DFT results

1. Ca₂CuWO₆ in #12, fixed Sr₂CuWO₆ cell: hybrid DFT (HSE06) computed band gap 3.04 eV
2. Fe₅Si in #189: DFT (r2SCAN) computed band gap 0.00 eV
3. CrPt₂Zn in #123: hybrid DFT (HSE06) computed band gap 0.00 eV
4. Zr₂InN MAX phase, [0001] axis strained uniaxially by -1%: HISS computed band gap 0.00 eV